BaCo2Ge (space group P6_3/mmc) by SevenNet-l3i5 (machine-learned potential) => volume 20.8 Å³ per atom